First-principles data

orthorhombic Al<sub>3</sub>GaP<sub>3</sub>N in No. 25 by GFN1-xTB (tight binding) (remark: without LO-TO splitting) -> top optical phonon 430 cm-1
Mg3Zr2TiN6 in C2/m by r2SCAN (remark: without LO-TO splitting) -> top optical phonon 672 cm-1
monoclinic Ba<sub>6</sub>Te<sub>2</sub>S<sub>3</sub>Se in No. 5 by PET-OMat-S (machine-learned potential) (remark: without LO-TO splitting) -> top optical phonon 194 cm-1
tetragonal Ga<sub>3</sub>CuAs<sub>2</sub>Te<sub>2</sub> in No. 115, biaxially strained by +1% in the (110) plane by r2SCAN (remark: without LO-TO splitting) -> top optical phonon 256 cm-1
LaAu2Sn2 in I4/mmm, on the lattice of LaAu2Ge2 by HSE06 (remark: without LO-TO splitting) -> top optical phonon 276 cm-1
orthorhombic SnMn<sub>2</sub>S<sub>4</sub> in No. 65 by PET-OMat-S (machine-learned potential) (remark: without LO-TO splitting) -> top optical phonon 290 cm-1
trigonal ordered Hg<sub>0.5</sub>Zn<sub>0.5</sub>S<sub>0.75</sub>Te<sub>0.25</sub> in No. 156 by PBEsol (remark: without LO-TO splitting) -> top optical phonon 316 cm-1
monoclinic Al<sub>2</sub>Ag<sub>2</sub>Mg in No. 12 by PBEsol (remark: without LO-TO splitting) -> top optical phonon 341 cm-1
tetragonal Al<sub>3</sub>CoPt<sub>2</sub> in No. 123, uniaxial [110] strain of -0.75% by HISS (remark: without LO-TO splitting) -> top optical phonon 408 cm-1
monoclinic NaC<sub>2</sub>O<sub>2</sub> in No. 12 by r2SCAN (remark: without LO-TO splitting) -> top optical phonon 1836 cm-1
tetragonal ordered In<sub>0.5</sub>Al<sub>0.5</sub>P in No. 115, biaxially strained by +3% in the (100) plane by PBEsol (remark: without LO-TO splitting) -> top optical phonon 409 cm-1
β-Ag<sub>2</sub>Se by PET-OMAD-S (machine-learned potential) (remark: without LO-TO splitting) -> top optical phonon 186 cm-1